Computed values

Q: What does r²SCAN+D3(BJ) give for In₃GaSe₄ (space group R3m) ((0001) plane strained biaxially by +3%)?
A: The strain normal to the (0001) plane is -2.280 %.